First-principles data

ordered GaTe0.5S0.5 (P63mc), at 2 GPa
functional: rVV10
lowest optical phonon at the zone centre (negative if imaginary): 22.85 cm⁻¹

ordered Ba0.75Ca0.25 (Cmmm)
functional: r2SCAN
lowest optical phonon at the zone centre (negative if imaginary): 23.55 cm⁻¹
electron-phonon coupling constant λ: 0.242
electrons' mean free path at 300 K: 8.582 nm